Simulation summary

revTPSS run on TaMoCuAl5 (P4/mmm), Ge substituting for Al (next to 6 Al, 2 Cu, 2 Mo and 2 Ta), 1 in 20 finished: electronic density of states near the Fermi level (within about 0.4 eV) = 0.306 states/eV per atom
GGA-PBE run on Co3NiSi8 (Pmmm, no. 47), neutral Si vacancy (next to 3 Co, 1 Ni and 6 Si), supercell size: 24 atoms finished: electronic density of states near the Fermi level (within about 0.4 eV) = 0.347 states/eV per atom
r²SCAN run on C49 hafnium disilicide (Cmcm, no. 63), neutral Si vacancy (next to 4 Hf and 4 Si), supercell size: 30 atoms finished: electronic density of states near the Fermi level (within about 0.4 eV) = 0.233 states/eV per atom
GGA-PBEsol run on Nb3VC2N2 (P3m1), Cl substituting for C (next to 3 Nb and 3 V), 12.5% Cl finished: electronic density of states near the Fermi level (within about 0.4 eV) = 0.416 states/eV per atom
GGA-PBE run on OsZr (Pm-3m), neutral Zr-on-Os antisite, 32-atom cell finished: electronic density of states near the Fermi level (within about 0.4 eV) = 0.426 states/eV per atom
GGA-PBE run on C14 TiFe2, Mn-for-Ti substitution, 25% Mn-doped (remark: doubtful) finished: electronic density of states near the Fermi level (within about 0.4 eV) = 1.015 states/eV per atom, DOS spin polarization near EF = -0.85 %, total spin moment per cell = 14.15 Bohr magnetons, maximum local spin moment = 3.168 Bohr magnetons
GGA-PBEsol run on Ba2TaZrO6 (P4/mmm) finished: electronic density of states near the Fermi level (within about 0.4 eV) = 0.185 states/eV per atom
GGA-PBEsol run on D019 YAl3 (P63/mmc), Sn substituting for Al, 1 in 18 finished: electronic density of states near the Fermi level (within about 0.4 eV) = 0.296 states/eV per atom
AM05 run on C14 ZrMn2 (P6_3/mmc, no. 194) finished: electronic density of states near the Fermi level (within about 0.4 eV) = 1.315 states/eV per atom, DOS spin polarization near EF = 11.69 %, maximum local spin moment = 0.807 Bohr magnetons
GGA-PBE run on Ta2NbN3 (P-6, no. 174), Bi-for-Ta substitution (3-fold site), 16.7% Bi-doped finished: electronic density of states near the Fermi level (within about 0.4 eV) = 0.231 states/eV per atom
GGA-PBEsol run on BaEuTi2O6 (P4/mmm), N substituting for O (site 1 of 2), 16.7% N finished: electronic density of states near the Fermi level (within about 0.4 eV) = 0.446 states/eV per atom, DOS spin polarization near EF = 94.81 %, total spin moment per cell = 6 Bohr magnetons, maximum local spin moment = 6.172 Bohr magnetons
GGA-PBE run on TaAl (P4/mmm, no. 123), neutral Ta vacancy, supercell size: 32 atoms finished: electronic density of states near the Fermi level (within about 0.4 eV) = 0.487 states/eV per atom
GGA-PBE run on PdTeSe (P3m1, no. 156) finished: electronic density of states near the Fermi level (within about 0.4 eV) = 0.410 states/eV per atom
GGA-PBE run on Ba2TiNbO6 (P4/mmm, no. 123) finished: electronic density of states near the Fermi level (within about 0.4 eV) = 0.214 states/eV per atom
GGA-PBE run on In2Cu (Fm-3m, no. 225), neutral Cu antisite on the In site, supercell size: 24 atoms finished: electronic density of states near the Fermi level (within about 0.4 eV) = 0.348 states/eV per atom
GGA-PBE run on Cd2Be3S4Te (Cm, no. 8) finished: electronic density of states near the Fermi level (within about 0.4 eV) = 0.102 states/eV per atom